Simulation summary

With rev-vdW-DF2, we obtain for SiH3 adsorbed on Mo(321) precovered with 10.8 F per nm² (1.11 nm² cell) (remark: the layer rearranges into a higher form than its reference, and a lower one may exist) a smallest bond length between Si of the adsorbate and Mo of the surface of 2.59 Å, a smallest bond length between H of the adsorbate and Mo of the surface of 1.88 Å and a longest Si-H bond length in the adsorbate of 1.65 Å.